{"compound": "α-quartz GeO₂", "system": "P substitutional on O (P_O)", "method": "DD-RSH-CAM", "nearest-neighbour P–O distance, charge state +7 [angstrom]": 1.51, "phosphorus displacement from the lattice site in the +7 charge state [angstrom]": 2.78, "nearest-neighbour P–O distance, charge state +6 [angstrom]": 1.50, "phosphorus displacement from the lattice site in the +6 charge state [angstrom]": 2.87, "phosphorus displacement from the lattice site in the +3 charge state [angstrom]": 1.96}